Calculations on the reaction Mo((CH₃)₃CN)2(N(CH₃)₂)2* → Mo((CH₃)₃CN)(N(CH₃)₂)2* + (CH₃)₃CN* on Mo(321) precovered with 16.2 B per nm² (1.67 nm² cell) with optB88-vdW//rev-vdW-DF2 (remark: the same calculation in rev-vdW-DF2 missed its lab check on clean surfaces' barriers; an adsorbed state may be short-lived; the barrier may be far too high, as the path may not begin at the reactant's lowest pose; the surface itself rearranges; only an estimate, as no saddle converged) yield an activation barrier from the adsorbed reactant of 0.65 eV. With r²SCAN on r²SCAN+rVV10 geometries, we obtain for a Si atom (bonded to 2 Cl, and to O and Ir of the surface) of intact adsorbed SiCl2 on Ir(111), with a quarter layer of O in fcc hollows (2×2) (coverage 0.98 per nm²) (remark: a bond of the surface opens) a Bader charge of Si (ground state) of 2.61 e, a Bader charge of Si (with the core hole, counting its charge) of 1.87 e and an adsorbate's gain of Bader electrons with the core hole (which overstates the charge transfer) of 1.32. With rev-vdW-DF2, we obtain for Pt(PF₃)₄(ads) on Pt(111) (remark: this method missed its lab check) an adsorption energy (negative if bound) of -0.57 eV and a formation energy (against Pt(s), HF(g), PH3(g) and H2(g)) of -7.83 eV. With r²SCAN+rVV10//rev-vdW-DF2, we obtain for adsorbed CH₃CCHC(CH₃)O → adsorbed CH₃C(O)CHCCH₂ + adsorbed H on η2-CuAl(001) with Al/Cu termination, lattice axes labelled so that b < c < a (remark: not checked against measurements) a reaction energy (each species adsorbed separately) of 0.18 eV. With DD-PBE0 on HSE06 geometries, we obtain for the O-Hf pair (O_N–Hf_Al) in wurtzite aluminum nitride (charge -1, spin 1/2, about Cs symmetry, nucleus: Al with 4 N at 1.88 to 1.89 Å, 5.32 Å from the atom with the most spin, mean of 2 alike) a quadrupole coupling eQVzz/h of ²⁷Al of 1.70 MHz and a net spin on the atom (in its Voronoi cell) of 0.006 electrons. Calculations on the gas-phase ion-pair formation e⁻ + Zr(OMe)4(PH3) → Zr(OMe)4⁻ + PH3⁺ + e⁻ with B2GP-PLYP-D3(BJ)//ωB97X-D3(BJ) (remark: not checked against measurements) yield a thermochemical threshold energy at 0 K of 10.46 eV. With PBEsol, we obtain for copper as a solute on the (111) face of cobalt (Co) (Fm-3m) (unreconstructed, with the B step (close-packed, with a triangular microfacet), on the vicinal (332) surface with terraces 11.3 Å wide, one Cu per 7.3 Å of step, with Cu in place of a top-layer Co atom at the step's foot) (remark: converged only to about 0.04 eV) a change in the work function from the clean surface's of 0.03 eV. Calculations on gaseous SbCl2(NCO) (name: dichloro(isocyanato)antimony) with G0W0@ωB97X-D3(BJ)//ωB97X-D3(BJ) (remark: not checked against measurements) yield a binding energy of occupied level 8 (counted from the highest, with levels of like energy grouped) of 14.1 eV, a binding energy of occupied level 9 (counted from the highest, with levels of like energy grouped) of 15.9 eV, a binding energy of occupied level 10 (counted from the highest, with levels of like energy grouped) of 16.3 eV, a binding energy of occupied level 11 (counted from the highest, with levels of like energy grouped) of 17.8 eV, a binding energy of occupied level 12 (counted from the highest, with levels of like energy grouped) of 19.9 eV and a binding energy of occupied level 13 (counted from the highest, with levels of like energy grouped) of 25.1 eV. Calculations on the reaction Mo(CH3NCH2)(N(CH3)2)* → Mo(N(CH3)2)* + CH3NCH2* on Si-terminated Mo3Si(110) precovered with 14.8 Si per nm² (1.35 nm² cell) with RPBE//rev-vdW-DF2 (remark: the layer has a lower arrangement that the search missed; the saddle has no imaginary mode on a rigid slab) yield an energy of the transition state less that on the clean surface, both relative to the gas of -0.22 eV. With HSE06, we obtain for an N vacancy with added F near the interface of Si3N4 on the polar faces of Al0.25Ga0.75N (1.2 Å into the amorphous Si3N4 from interface 1, the metal face, (0001), of Al0.25Ga0.75N against Si3N4) (remark: one site in one model) a net spin moment (charge state 0) of 0.00 μB, a length of the F atom's shortest bond, to Si (charge state 0) of 1.667 Å and an intrinsic atomic orbital (IAO) charge of the F atom (charge state 0) of -0.50 e. Calculations on the substitution of C₂H₄O₃ for H₂O in aqueous [TiO(H₂O)₅]²⁺ to form [Ti(C₂H₃O₃)(OH)(H₂O)₄]²⁺ (ligand, in any protonation state: glycolate) with ωB97M-V/SMD//B3LYP-D4 with no outer waters (remark: not checked against measurements, and ωB97M-V/SMD's mean absolute error on binding constants is 9.3 log units) yield a log10 of the equilibrium constant at 25 °C of -1.5 and a standard Gibbs energy of reaction at 25 °C of 8.4 kJ/mol. With transition-state theory on HSE06-D3(BJ)//r²SCAN+rVV10 with a CCSD(T) cluster correction, we obtain for the etch step (*N)SiF3 + Cl(g) → *N• + SiClF3(g) (Cl• breaking the last Si-N back bond, from the Si side; once the site has reacted with 2 HF) on (0001)-oriented β-Si₃N₄ with a mixed surface termination of F (6.0 per nm²) and NH (6.0 per nm²) (1.50 nm² cell) (remark: this method missed its lab check on barriers; semilocal DFT tends to lower or remove radicals' barriers; without the halogen atom's spin-orbit coupling) a log10 of the rate of crossing the barrier in s⁻¹ (from the gas at 1 Torr, per free site, 25 °C) of -6.7, a log10 of the rate of crossing the barrier in s⁻¹ (from the gas at 1 Torr, per free site, 250 °C) of -2.3 and a log10 of the rate of crossing the barrier in s⁻¹ (from the gas at 1 Torr, per free site, 600 °C) of 0.1. Calculations on gaseous LaCp2Br (name: bromobis(cyclopentadienyl)lanthanum) with ωB97M-V//ωB97X-D3(BJ) yield a C 2p share of the orbital emptied by vertical ionization of 84 %, a Br 4p share of the orbital emptied by vertical ionization of 10 % and a root-mean-square radius of the orbital emptied by vertical ionization of 2.4 Å. With B2GP-PLYP-D3(BJ)//ωB97X-D3(BJ), we obtain for the gas-phase dissociative ionization e⁻ + SbMe2(OSiMe3) → SbMe(OSiMe3) + CH3⁺ + 2 e⁻ (remark: not checked against measurements) a thermochemical threshold energy at 0 K of 12.24 eV. With r²SCAN+rVV10, we obtain for Re5 adsorbed on single-layer 1T-PtSe₂ (lowest flat-lying form) (remark: the flat form isn't level) a shortest Re-Re distance within the cluster of 2.26 Å, a shortest distance to a surface Se atom of 2.38 Å, a net Bader charge on the cluster of 1.35 e, a net Hirshfeld spin moment on the cluster of 2.1 μB and an adhesion energy against the free cluster frozen in this shape (positive if bound) of 6.73 eV. Calculations on the gas-phase protolysis NbCl4I + HI → NbCl3I2 + HCl with CCSD(T)//ωB97X-D3(BJ) (remark: the same calculation in ωB97M-V missed its lab check on activation energies; its basis overbinds saddles with such heavy atoms, so the barrier is probably too low) yield an activation enthalpy at 298 K (from separated reactants, singlet path) of 20.9 kJ/mol.